Computed values

r2SCAN+rVV10 gives the etch step (*Si)SiH3 + H(g) → *Si• + SiH4(g) (H• breaking the last Si-Si back bond; once the site has reacted with 2 H2) on Si(111), with one H on each top Si atom (1.15 nm² cell) a ZPVE correction to ΔE_rxn (separated products relative to separated reactants) of 0.14 eV.

r2SCAN+rVV10 predicts that the reaction Br* + H* → HBr(g) (recombinative desorption) at neighbouring atoms of two dimers in one row (Ge-Br and Ge-H) on Si(001)-(2×1) with all other surface sites capped by H (2.36 nm² cell) has a change in the reaction energy on including ZPE, with the products fully separated of -0.07 eV.